DFT results

With LDA, we obtain for monoclinic SnPb5S3TeSe2 in Cm, #8 (remark: doubtful: it includes the strain energy of another functional's geometry) an excess enthalpy over a mechanical mixture of Cm SnPb5S3Te3 and Cm SnPb5S3Se3 of 0.816 meV per atom.